DFT results

Task: estimate the PBE0-D3(BJ)//ωB97X-D3(BJ) result for the gas-phase dissociative ionization e⁻ + Ir(dmae)2 → Ir(dmae)⁺ + dmae + 2 e⁻ (dmae: 2-dimethylaminoethoxo) (remark: not checked against measurements).
Answer: thermochemical threshold energy at 0 K 11.59 eV

Task: estimate the r²SCAN-D4//ωB97X-D3(BJ) result for the gas-phase dissociative ionization e⁻ + Rh(NH2) → Rh + NH2⁺ + 2 e⁻ (remark: not checked against measurements; a ground state's spin is unsure; an atom's spin-orbit lowering may be too small).
Answer: thermochemical threshold energy at 0 K 13.66 eV

Q: What does PBE0-D3(BJ)//ωB97X-D3(BJ) give for the gas-phase ion-pair formation e⁻ + Ru(allyl)I(CO) → Ru(allyl)(CO)⁺ + I⁻ + e⁻ (remark: not checked against measurements)?
A: The thermochemical threshold energy at 0 K is 6.96 eV.

Q: What does PBE0-D3(BJ)//ωB97X-D3(BJ) give for dissociative electron capture by Cd(OH) to form Cd + OH⁻ in the gas phase (remark: not checked against measurements)?
A: The thermochemical threshold energy at 0 K is -0.22 eV.